## a-In–Ga–Zn–O with cation ratio In:Ga:Zn = 2:3:1, 13 O atoms (those within 4 Å of the defect) at an O vacancy (charge 0; the missing O was bonded to 1 In and 2 Ga; nearest metals In at 1.3 Å, Ga at 1.8 Å, Ga at 2.4 Å, In at 3.3 Å and Zn at 3.5 Å)
DFT (r2SCAN) results
remark: not checked against measurements; a learned potential made the glass
mean initial-state O 1s core-level shift (CLS) in binding energy vs. the same atoms without the defect: 0.07 eV

## amorphous indium-gallium oxide (1:5 In:Ga), 11 non-hydroxyl O atoms (those within 4 Å of the defect) at interstitial H (charge +1; as a hydroxyl; nearest metals Ga at 2.3 Å, In at 2.6 Å, Ga at 2.7 Å, In at 2.9 Å and In at 2.9 Å)
DFT (r2SCAN) results
remark: not checked against measurements; a learned potential made the glass; without the cell's charged background, about 0.2 eV higher per unit of positive charge
mean initial-state O 1s core-level shift (CLS) in binding energy vs. the same atoms without the defect: 0.18 eV

## amorphous indium-gallium oxide (1:1 In:Ga), 13 O atoms (those within 4 Å of the defect) at interstitial H (charge -1; as H on metal; nearest metals Ga at 1.5 Å, Ga at 1.7 Å, Ga at 2.9 Å, In at 3.0 Å and In at 3.3 Å)
DFT (r2SCAN) results
remark: not checked against measurements; a learned potential made the glass; usually not the lowest form at this charge; without the cell's charged background, about 0.2 eV higher per unit of positive charge
mean initial-state O 1s core-level shift (CLS) in binding energy vs. the same atoms without the defect: -0.06 eV

## a-In–Ga–Zn–O with cation ratio In:Ga:Zn = 1:3:6, 16 O atoms (those within 4 Å of the defect) at an O vacancy with one H 2.4 Å away (charge -1; as H on metal; the missing O was bonded to 2 In, 1 Ga and 1 Zn; the metals nearest to the vacant site are In at 1.7 Å, Ga at 1.9 Å, Zn at 2.3 Å, In at 2.6 Å and Zn at 3.4 Å)
DFT (r2SCAN) results
remark: not checked against measurements; a learned potential made the glass; it may ionize in a larger cell; metals trap two of the electrons, and in HSE06 such forms are almost never as stable as charge +1; without the cell's charged background, about 0.2 eV higher per unit of positive charge
mean initial-state O 1s core-level shift (CLS) in binding energy vs. the same atoms without the defect: -0.09 eV

## amorphous In-Ga-Zn oxide (In:Ga:Zn = 2:1:2), 13 non-hydroxyl O atoms (those within 4 Å of the defect) at interstitial H (charge -1; as a hydroxyl; nearest metals Zn at 2.6 Å, Zn at 2.7 Å, In at 2.7 Å, Ga at 3.0 Å and Zn at 3.2 Å)
DFT (r2SCAN) results
remark: not checked against measurements; a learned potential made the glass; it may ionize in a larger cell; metals trap two of the electrons, and in HSE06 such forms are almost never as stable as charge +1; includes a lasting rearrangement of the glass; without the cell's charged background, about 0.2 eV higher per unit of positive charge
mean initial-state O 1s core-level shift (CLS) in binding energy vs. the same atoms without the defect: -0.07 eV

## amorphous gallium-zinc oxide (1:1 Ga:Zn), 13 non-hydroxyl O atoms (those within 4 Å of the defect) at interstitial H (charge +1; as a hydroxyl; nearest metals Zn at 2.4 Å, Ga at 2.4 Å, Zn at 2.4 Å, Ga at 2.6 Å and Zn at 3.0 Å)
DFT (r2SCAN) results
remark: not checked against measurements; a learned potential made the glass; without the cell's charged background, about 0.2 eV higher per unit of positive charge
mean initial-state O 1s core-level shift (CLS) in binding energy vs. the same atoms without the defect: 0.17 eV

## a-InGaZnO4 cooled at a rate of 3 × 10¹² K/s, 17 O atoms (those within 4 Å of the defect) at an O vacancy with one H 3.4 Å away (charge -1; as H on metal; the missing O was bonded to 2 Ga and 2 Zn; the metals nearest to the vacant site are Zn at 1.3 Å, Zn at 1.6 Å, Ga at 2.3 Å, In at 2.8 Å and Ga at 3.2 Å)
DFT (r2SCAN) results
remark: not checked against measurements; a learned potential made the glass; it may ionize in a larger cell; metals trap two of the electrons, and in HSE06 such forms are almost never as stable as charge +1; without the cell's charged background, about 0.2 eV higher per unit of positive charge
mean initial-state O 1s core-level shift (CLS) in binding energy vs. the same atoms without the defect: -0.16 eV

## amorphous In-Ga-Zn oxide (In:Ga:Zn = 1:3:2), 17 O atoms (those within 4 Å of the defect) at an O vacancy holding two H (charge 0; as two H on metals; the missing O was bonded to 1 Ga and 3 Zn; nearest metals Zn at 1.7 Å, Zn at 2.0 Å, Ga at 2.3 Å, Zn at 2.9 Å and Ga at 3.2 Å)
DFT (r2SCAN) results
remark: not checked against measurements; a learned potential made the glass
mean initial-state O 1s core-level shift (CLS) in binding energy vs. the same atoms without the defect: -0.04 eV

## a-In–Ga–Zn–O with cation ratio In:Ga:Zn = 5:1:3, 11 O atoms (those within 4 Å of the defect) at an O vacancy holding one H (charge +1; as H on metal; the missing O was bonded to 1 In, 1 Ga and 1 Zn; nearest metals Ga at 1.7 Å, Zn at 1.8 Å, In at 2.3 Å, Zn at 3.4 Å and In at 3.5 Å)
DFT (r2SCAN) results
remark: not checked against measurements; a learned potential made the glass; without the cell's charged background, about 0.2 eV higher per unit of positive charge
mean initial-state O 1s core-level shift (CLS) in binding energy vs. the same atoms without the defect: 0.15 eV

## a-In–Ga–Zn–O with cation ratio In:Ga:Zn = 2:1:3, 11 O atoms (those within 4 Å of the defect) at interstitial H (charge -1; as H on metal; nearest metals Zn at 1.7 Å, Zn at 1.7 Å, Zn at 2.5 Å, Zn at 2.7 Å and In at 3.0 Å)
DFT (r2SCAN) results
remark: not checked against measurements; a learned potential made the glass; usually not the lowest form at this charge; includes a lasting rearrangement of the glass; without the cell's charged background, about 0.2 eV higher per unit of positive charge
mean initial-state O 1s core-level shift (CLS) in binding energy vs. the same atoms without the defect: 0.16 eV

## amorphous gallium-zinc oxide (1:5 Ga:Zn), 13 non-hydroxyl O atoms (those within 4 Å of the defect) at interstitial H (charge +1; as a hydroxyl; nearest metals Zn at 2.3 Å, Zn at 2.4 Å, Zn at 2.4 Å, Ga at 2.6 Å and Zn at 3.1 Å)
DFT (r2SCAN) results
remark: not checked against measurements; a learned potential made the glass; includes a lasting rearrangement of the glass; without the cell's charged background, about 0.2 eV higher per unit of positive charge
mean initial-state O 1s core-level shift (CLS) in binding energy vs. the same atoms without the defect: 0.21 eV

## amorphous indium-zinc oxide (1:1 In:Zn), 13 O atoms (those within 4 Å of the defect) at interstitial H (charge -1; as H on metal; nearest metals In at 1.8 Å, Zn at 2.6 Å, In at 3.1 Å, Zn at 3.1 Å and Zn at 3.1 Å)
DFT (r2SCAN) results
remark: not checked against measurements; a learned potential made the glass; usually not the lowest form at this charge; without the cell's charged background, about 0.2 eV higher per unit of positive charge
mean initial-state O 1s core-level shift (CLS) in binding energy vs. the same atoms without the defect: -0.11 eV